First-principles data

With RPBE//r2SCAN+rVV10, we obtain for the reaction O-SnCl3* + NH3 → O-SnCl2(NH2)* + HCl (co-reactant's ligand exchange; following O-H* + SnCl4 → O-SnCl3* + HCl; the grafted Sn is bonded to one O of the surface) on α-cristobalite SiO2(101) with 4.9 single silanols per nm² (1.63 nm² cell) (remark: r2SCAN+rVV10 missed its lab check on barriers; a lower path may exist) a forward barrier from the adsorbed state of 1.34 eV, an ETS relative to the separated reactants of 0.37 eV, a reverse barrier from the adsorbed products of 0.17 eV and an overall energy barrier including desorption (largest rise from any state to a subsequent one) of 1.34 eV.

With HISS, we obtain for cadmium on the magnesium site in rock-salt MgO (overall spin moment 1 μB when the defect charge is +1, 0 μB when it is 0) a ΔQ (+1/0) of 1.03 amu^½ Å and a largest atomic displacement between the +1 and 0 charge states of 0.09 Å.

Calculations on AlHF on Al-terminated Ni2Al3(10-11) with RPBE//rev-vdW-DF2 (remark: the same calculation in rev-vdW-DF2 missed its lab check) yield a formation energy with respect to solid Al and gas-phase HF of -2.00 eV.

Calculations on interstitial C near the interface between nitrided SiO2 and the polar faces of 4H-SiC (0.6 Å into the amorphous SiO2 from interface 2, the C face, (000-1), of 4H-SiC against nitrided SiO2, bonded to 1 C + 1 O at charge +2, bonded to 1 C + 1 O + 1 Si at charge -2, Fermi level at the VBM of 4H-SiC, against graphite) with HISS (remark: one site in one model; includes a wider rearrangement of the stack; the defect moves or rebonds away from this site; not checked against measurements) yield a defect formation energy in charge state -1 of 5.80 eV and a defect formation energy in charge state -2 of 10.65 eV.